DFT results

Q: What does r²SCAN+D3(BJ) give for LiNa3H4Se4 [P1] (remark: doubtful: it includes the strain energy of another functional's geometry)?
A: The mixing enthalpy with respect to Cc LiHSe and Cc NaHSe is 6.391 meV/atom.